| crystal | symmetry | case | theory | remark | result |
|---|---|---|---|---|---|
| Ni2GeSi | Pmn21, #31 | - | PET-OMat-S (machine-learned potential) | - | K0 148 GPa |
| CdHgTe2 | P3m1, #156 | - | r2SCAN | - | calculated energy gap 0.2 eV |
| Pb4Se3Te | C2/m, #12 | - | PBEsol | - | ΔEf -0.5 eV per atom |
| In2AlP2Sb | Imm2, #44 | - | HSE06@PBE | - | calculated smallest direct gap 0.949 eV |
| niccolite (NiAs) | - | (11-20) surface plane, t_film = 5.5 Å | PBE | - | surface formation energy 1.0 J m⁻² |
| MgC2 | I4/mmm, #139 | (001) surface plane, t_film = 11.3 Å | HSE06@PBE | - | electron affinity 4.0 eV |
| WRu | R-3m, #166 | (11-20) surface plane, t_film = 4.1 Å | PBE | - | mean density of states in a window of roughly ±0.2 eV centred on EF 0.994 states/eV per atom |
| Cs | - | (110)-oriented film, thickness of about 8 Å, with substitution of the outermost Cs by Cd | PBE+SOC | - | electron work function 2.1 eV |
| SrHfTaNbO8 | Cm, #8 | - | LAK | doubtful: it includes the strain energy of another functional's geometry | ΔEf -3.3 eV per atom |
| BP | P63/mmc, #194 | atomically thin sheet, thickness of 2 layers | LDA | - | VBM depth below vacuum 5.6 eV |
| Mg4H2O5 | P-3m1, #164 | - | PBE+D3(BJ) | - | electron effective mass 0.39 m_e |
| Ca2ZnCdO4 | P-42m, #111 | - | vdW-DF2 | doubtful | reciprocal of the direction-averaged inverse hole effective mass 2.598 m_e |